Calculated properties

PET-MAD-S 1.6 (machine-learned potential) predicts that In₅Ga₂P₅As₂ (R3m, No. 160) (remark: without LO-TO splitting) has a maximum zone-center phonon frequency (no LO-TO splitting) of 361 1/cm. HSE06 gives Cd2Al (Cmmm) (on the lattice of Zn2Al) (remark: without LO-TO splitting) a maximum zone-center phonon frequency (no LO-TO splitting) of 308 1/cm.